Simulation summary

At the PBEsol level, SnCdLi₂SeSTe₂ [Cm] (remark: without LO-TO splitting) shows a maximum zone-center phonon frequency (no LO-TO splitting) of 393 cm^-1. According to PET-MAD-S 1.6 (machine-learned potential), ThCr2Si2-type Ni₂LaAs₂ (+1.5% biaxial (001) strain at constant perpendicular cell length) (remark: without LO-TO splitting) has a maximum zone-center phonon frequency (no LO-TO splitting) of 221 cm^-1.